DFT results

GaN, (Sc$_\text{Ga}$–Be$_\text{Ga}$) defect complex, spin state with total moment 1 μB for defect charge 0 and 0 μB for defect charge -1 / DD-r2SCAN (remark: such values missed their lab check) / 1D effective phonon energy ħΩ, charge 0, 0/-1 CCD 36 meV / reorganization energy in charge state -1, from the optimized geometry of charge state 0 1.13 eV / Huang-Rhys parameter for charge state -1, from the relaxed geometry of charge state 0 24 / 1D effective phonon energy ħΩ, charge -1, 0/-1 CCD 44 meV / photoluminescence linewidth at 0 K for recombination of a conduction-band electron with the defect in charge state 0 0.44 eV
hafnon (HfSiO$_{4}$), Mn$_\text{Hf}$, spin state with total moment 5 μB for defect charge +2 and 4 μB for defect charge +1 / r²SCAN (remark: the spin is unsure; one vibration describes it poorly; one charge would lose its carrier to a band; such values missed their lab check) / 1D effective phonon energy ħΩ, charge +2, +2/+1 CCD 20 meV / Huang-Rhys parameter for charge state +1, from the relaxed geometry of charge state +2 32 / 1D effective phonon energy ħΩ, charge +1, +2/+1 CCD 31 meV / photoluminescence linewidth at 0 K for recombination of a conduction-band electron with the defect in charge state +2 0.51 eV
Si, (F$_\text{i}$–Zn$_\text{Si}$) defect complex, spin state with total moment 2 μB for defect charge +1 and 1 μB for defect charge 0 / r²SCAN (remark: the spin is unsure; one charge would lose its carrier to a band; such values missed their lab check) / 1D effective phonon energy ħΩ, charge +1, +1/0 CCD 11 meV / reorganization energy in charge state 0, from the optimized geometry of charge state +1 0.08 eV / Huang-Rhys parameter for charge state 0, from the relaxed geometry of charge state +1 6.1 / 1D effective phonon energy ħΩ, charge 0, +1/0 CCD 14 meV
rhombohedral LaAlO$_{3}$ (space group R-3c, #167), Sr$_\text{La}$, spin state with total moment 1 μB for defect charge 0 and 0 μB for defect charge -1 / DD-r2SCAN (remark: such values missed their lab check) / 1D effective phonon energy ħΩ, charge 0, 0/-1 CCD 28 meV / reorganization energy in charge state -1, from the optimized geometry of charge state 0 1.16 eV / Huang-Rhys parameter for charge state -1, from the relaxed geometry of charge state 0 30 / 1D effective phonon energy ħΩ, charge -1, 0/-1 CCD 32 meV / photoluminescence linewidth at 0 K for recombination of a conduction-band electron with the defect in charge state 0 0.55 eV
monoclinic ZrO2 (space group P21/c), Ga on Zr's site, net spin 2 μB at charge +1 and 1 μB at charge 0, in a metastable form at charge 0 / HISS (remark: the same atoms are lower as another defect; such values missed their lab check) / 1D effective phonon energy ħΩ, charge +1, +1/0 CCD 28 meV / reorganization energy in charge state 0, from the optimized geometry of charge state +1 1.63 eV / Huang-Rhys parameter for charge state 0, from the relaxed geometry of charge state +1 51 / 1D effective phonon energy ħΩ, charge 0, +1/0 CCD 28 meV / photoluminescence linewidth at 0 K for recombination of a conduction-band electron with the defect in charge state +1 0.51 eV
anatase (TiO$_{2}$), Cu$_\text{Ti}$, spin state with total moment 5 μB for defect charge +2 and 4 μB for defect charge +1 / DD-r2SCAN (remark: the same atoms are lower as another defect; such values missed their lab check) / 1D effective phonon energy ħΩ, charge +2, +2/+1 CCD 35 meV / reorganization energy in charge state +1, from the optimized geometry of charge state +2 1.08 eV / Huang-Rhys parameter for charge state +1, from the relaxed geometry of charge state +2 25 / 1D effective phonon energy ħΩ, charge +1, +2/+1 CCD 37 meV / photoluminescence linewidth at 0 K for recombination of a conduction-band electron with the defect in charge state +2 0.51 eV
monoclinic HfO$_{2}$, (H$_\text{i}$–Mg$_\text{Hf}$) defect complex, spin state with total moment 0 μB for defect charge +1 and 1 μB for defect charge 0 / DD-r2SCAN (remark: one charge is never the lowest (negative U); one vibration describes it poorly; such values missed their lab check) / 1D effective phonon energy ħΩ, charge +1, +1/0 CCD 76 meV / 1D effective phonon energy ħΩ, charge 0, +1/0 CCD 28 meV
ordered Hf$_{0.5}$Zr$_{0.5}$O$_{2}$ (space group Pc, #7), (H$_\text{i}$–Sc$_\text{Hf}$) defect complex, μ$_{tot}$(q = +1) = 1 μB, μ$_{tot}$(q = 0) = 0 μB, q = +1 in a metastable atomic configuration / HSE06 (remark: such values missed their lab check) / 1D effective phonon energy ħΩ, charge +1, +1/0 CCD 32 meV / reorganization energy in charge state 0, from the optimized geometry of charge state +1 1.29 eV / Huang-Rhys parameter for charge state 0, from the relaxed geometry of charge state +1 32 / 1D effective phonon energy ħΩ, charge 0, +1/0 CCD 35 meV / photoluminescence linewidth at 0 K for recombination of a conduction-band electron with the defect in charge state +1 0.56 eV
tetragonal SrTiO3 (space group I4/mcm), Al on Ti's site, net spin 2 μB at charge +1 and 1 μB at charge 0 / DD-r2SCAN (remark: one charge is never the lowest (negative U); depends on the cell's size; may include a distortion of the host itself; such values missed their lab check) / 1D effective phonon energy ħΩ, charge +1, +1/0 CCD 39 meV / reorganization energy in charge state 0, from the optimized geometry of charge state +1 1.21 eV / Huang-Rhys parameter for charge state 0, from the relaxed geometry of charge state +1 25 / 1D effective phonon energy ħΩ, charge 0, +1/0 CCD 42 meV
wurtzite AlN (space group P63mc), C on Al's site, net spin 1 μB at charge +2 and 0 μB at charge +1 / HSE06 (remark: one vibration describes it poorly; such values missed their lab check) / 1D effective phonon energy ħΩ, charge +2, +2/+1 CCD 51 meV / Huang-Rhys parameter for charge state +1, from the relaxed geometry of charge state +2 17 / 1D effective phonon energy ħΩ, charge +1, +2/+1 CCD 78 meV / photoluminescence linewidth at 0 K for recombination of a conduction-band electron with the defect in charge state +2 0.41 eV
monoclinic InGaZnO$_{4}$ (space group P2/m, #10), (F$_\text{i}$–Li$_\text{Zn}$) defect complex, cation-ordered structure, total magnetic moment 1 μB for q = -1 and 0 μB for q = -2 / r²SCAN (remark: the pair isn't bound at some charges; such values missed their lab check) / 1D effective phonon energy ħΩ, charge -1, -1/-2 CCD 18 meV / reorganization energy in charge state -2, from the optimized geometry of charge state -1 1.07 eV / Huang-Rhys parameter for charge state -2, from the relaxed geometry of charge state -1 36 / 1D effective phonon energy ħΩ, charge -2, -1/-2 CCD 25 meV
ZnSe, V$_\text{Zn}$, spin state with total moment 1 μB for defect charge -1 and 0 μB for defect charge -2 / HSE06 (remark: such values missed their lab check) / 1D effective phonon energy ħΩ, charge -1, -1/-2 CCD 11 meV / reorganization energy in charge state -2, from the optimized geometry of charge state -1 0.32 eV / Huang-Rhys parameter for charge state -2, from the relaxed geometry of charge state -1 22 / 1D effective phonon energy ħΩ, charge -2, -1/-2 CCD 13 meV / photoluminescence linewidth at 0 K for recombination of a conduction-band electron with the defect in charge state -1 0.18 eV